Calculated properties

HSE run on amorphous ZrO2 on amorphous Al2O3, O atom (bonded to 3 Al at 1.74 to 1.93 Å; 4.2 Å into the amorphous Al2O3 from the interface) in a stack (remark: one small model of the interface) finished: oxygen partial atomic charge (IAO scheme, ground state) = -0.89 e
HSE run on Si(111) with an overlayer of SiO2, O atom (bonded to 2 Si at 1.61 to 1.64 Å with an angle of 151°; 4.1 Å from the defect's centre; 0.9 Å into the amorphous SiO2 from the interface) at a Si dangling bond (backed by three Si, a centre of the Pb family) (charge +1; 1.2 Å into the Si from the interface) in a stack (remark: one small model of the interface) finished: oxygen partial atomic charge (IAO scheme, ground state) = -0.90 e
HSE run on amorphous Al2O3 on an amorphous InGaZn4O7 substrate, O atom (bonded to 3 Zn at 1.91 to 2.06 Å and 1 In at 2.15 Å; 4.7 Å from the defect's centre; 2.8 Å into the amorphous InGaZn4O7 from the interface) at Si on Zn's site with added H (charge +1; 2.6 Å into the amorphous InGaZn4O7 from the interface) in a stack (remark: one small model of the interface; includes a wider rearrangement of the stack) finished: oxygen partial atomic charge (IAO scheme, ground state) = -1.24 e
HSE run on HfO2/SiO2/Si(001) stack with La doping in the dielectric, O atom (bonded to 2 Si at 1.62 Å with an angle of 151°; 2.7 Å into the amorphous SiO2 from the Si/SiO2 interface at the channel's upper face) in a stack (remark: one small model of the interface) finished: oxygen partial atomic charge (IAO scheme, ground state) = -0.92 e
HSE run on amorphous-Al2O3/β-Ga2O3(-201) stack, O atom (bonded to 3 Al at 1.74 to 1.90 Å; 2.6 Å from the defect's centre; 4.7 Å into the amorphous Al2O3 from the interface) at an O vacancy (charge +2; 5.4 Å into the amorphous Al2O3 from the interface) in a stack (remark: one small model of the interface; the glass has partly ordered; includes a wider rearrangement of the stack; atoms move off their sites) finished: oxygen partial atomic charge (IAO scheme, ground state) = -0.91 e
HSE run on amorphous HfO2 on an amorphous InGa3Zn2O8 substrate, O atom (bonded to 1 Ga at 1.82 Å and 2 Zn at 1.84 to 1.94 Å; 1.3 Å into the amorphous InGa3Zn2O8 from the interface) in a stack (remark: one small model of the interface) finished: oxygen partial atomic charge (IAO scheme, ground state) = -1.15 e
HSE run on SiO2/4H-SiC(1-100) interface, O atom (bonded to 2 Si at 1.69 to 1.70 Å with an angle of 151°; 5.3 Å into the amorphous SiO2 from the interface) in a stack (remark: one small model of the interface) finished: oxygen partial atomic charge (IAO scheme, ground state) = -0.90 e
HSE run on Hf0.5Zr0.5O2/SiO2 on Si(001), O atom (bonded to 2 Si at 1.65 to 1.66 Å with an angle of 139°; 2.6 Å from the defect's centre; 2.9 Å into the amorphous SiO2 from the Si/SiO2 interface at the channel's upper face) at an O vacancy (charge 0; 2.2 Å into the amorphous SiO2 from the Si/SiO2 interface at the channel's upper face) in a stack (remark: one small model of the interface) finished: oxygen partial atomic charge (IAO scheme, ground state) = -0.91 e
HSE run on SiO2-capped Si0.75Ge0.25(110) pseudomorphically strained to silicon, O atom (bonded to 2 Si at 1.62 Å with an angle of 121°; 5.1 Å into the amorphous SiO2 from the interface) in a stack (remark: one small model of the interface) finished: oxygen partial atomic charge (IAO scheme, ground state) = -0.93 e
HSE run on SiO2 on Si3N4, O atom (bonded to 2 Si at 1.61 to 1.63 Å with an angle of 144°; 5.6 Å into the amorphous SiO2 from the interface) in a stack (remark: one small model of the interface) finished: oxygen partial atomic charge (IAO scheme, ground state) = -0.93 e
HSE run on amorphous HfO2 on an amorphous InGaZnO4 substrate, O atom (bonded to 1 Ga at 1.86 Å and 2 Hf at 2.02 to 2.13 Å; 0.7 Å into the amorphous HfO2 from the interface) in a stack (remark: one small model of the interface) finished: oxygen partial atomic charge (IAO scheme, ground state) = -0.77 e
HSE run on amorphous SiO2 on amorphous InGaZnO4 (model 2), O atom (bonded to 1 Si at 1.62 Å and 2 In at 2.25 to 2.32 Å; 4.1 Å from the defect's centre; 0.5 Å into the amorphous InGaZnO4 from the interface) at an O vacancy with added H (charge +1; 2.8 Å into the amorphous SiO2 from the interface) in a stack (remark: one small model of the interface; atoms move off their sites) finished: oxygen partial atomic charge (IAO scheme, ground state) = -0.90 e
HSE run on Al2O3 on GaN(0001), O atom (bonded to 3 Al at 1.77 to 1.91 Å; 2.4 Å from the defect's centre; 2.8 Å into the amorphous Al2O3 from the interface at the Ga face (0001) of GaN) at an O vacancy (charge 0; 0.8 Å into the amorphous Al2O3 from the interface at the Ga face (0001) of GaN) in a stack (remark: one small model of the interface; the glass has partly ordered) finished: oxygen partial atomic charge (IAO scheme, ground state) = -0.90 e
HSE run on HfO2 layer on the (110) surface of GaAs, O atom (bonded to 4 Hf at 2.15 to 2.33 Å; 1.8 Å into the amorphous HfO2 from the interface) in a stack (remark: one small model of the interface) finished: oxygen partial atomic charge (IAO scheme, ground state) = -0.79 e
HSE run on amorphous Al2O3 on amorphous InGa3Zn2O8, O atom (bonded to 3 Al at 1.75 to 1.96 Å; 2.3 Å from the defect's centre; 5.4 Å into the amorphous Al2O3 from the interface) at an O vacancy (charge +2; 5.2 Å into the amorphous Al2O3 from the interface) in a stack (remark: one small model of the interface) finished: oxygen partial atomic charge (IAO scheme, ground state) = -0.88 e
HSE run on (001)-oriented monoclinic HfO2 on amorphous SiO2, O atom (bonded to 3 Si at 1.82 to 1.83 Å; 5.0 Å from the defect's centre; 3.3 Å into the amorphous SiO2 from the interface) at an O vacancy (charge +2; 0.5 Å into the monoclinic HfO2 from the interface) in a stack (remark: one small model of the interface; atoms move off their sites) finished: oxygen partial atomic charge (IAO scheme, ground state) = -0.83 e